Simulation summary

EuCuGa<sub>2</sub> in #63 | DFT (PBEsol) | volume: 18.7 A^3/atom
YNbSi in #129 | MACE-MPA-0 (machine-learned potential) | volume: 21.0 A^3/atom
PdAu<sub>2</sub>In<sub>4</sub> in #2 | PET-OMAD-S (machine-learned potential) | volume: 21.2 A^3/atom
In2Ga4Te3Se3 in Cm | r2SCAN+D3(BJ) | volume: 29.2 A^3/atom
CdZn<sub>4</sub>Te<sub>5</sub> in #8 | bond-order (force field) | volume: 28.6 A^3/atom
Mg2STe in I-42d | PET-OMAD-S (machine-learned potential) | volume: 27.4 A^3/atom
Sr<sub>2</sub>Pd<sub>2</sub>Bi<sub>3</sub> in #12 | DFT (r2SCAN) | volume: 27.8 A^3/atom
In<sub>2</sub>NAs in #26 | CHGNet 0.3.0 (machine-learned potential) | volume: 22.1 A^3/atom